Computed values

At the GFN1-xTB (tight binding) level, WMo3Se8 (Pmm2) (+3.6% [100]/[010] shear strain) (remark: doubtful) shows an electron band mass of 1.11 m₀.
At the rev-vdW-DF2 level, WMo3Te8 (Imm2) (+3% [001]/[010] shear strain) (remark: doubtful: the k-points may have missed a band edge, or a crossing of bands) shows an electron band mass of 0.48 m₀.
According to PBE+D3(BJ), Ga8Te2Se5S (P3m1) (uniaxial [11-20] strain of -1.5%) (remark: doubtful: the gap is so narrow that the bands may be inverted) has an electron band mass of 0.12 m₀.
At the LDA level, barium metaplumbate (BaPbO3) (Imma) (uniaxial [100] strain of +1%) (remark: doubtful: the gap is so narrow that the bands may be inverted) shows an electron band mass of 0.73 m₀.